First-principles data

Calculations on a surface Ni atom (bonded to 6 Si, and to Ru of the adsorbate; 1.2 Å below the adsorbate-free surface's top heavy atom) beside intact adsorbed RuO4 on bare NiSi(010), in the setting Pnma, whose b is the shortest axis (coverage 0.89 per nm²) with r2SCAN ΔSCF on r2SCAN+rVV10 geometries (remark: its lab check passed, but had no case like this; the thin slab distorts; the surface is metastable, as it has a lower form; partly dissociated, with a bond stretched by over 18%; at best metastable, as a reacted form is lower) yield a Ni 2p3/2 relative binding energy (substrate line set to zero) of -0.53 eV, a Ni 2p3/2 initial-state shift vs. the substrate line of -0.39 eV and a Ni 2p3/2 core-level shift from the substrate line (final-state part only) of -0.14 eV. Calculations on the gas-phase dissociation AlMe3(NCMe) → AlMe3 + MeCN (NCMe: acetonitrile) with ωB97M-V//ωB97X-D3(BJ) (remark: not checked against measurements) yield a BDE(0 K) of 0.70 eV.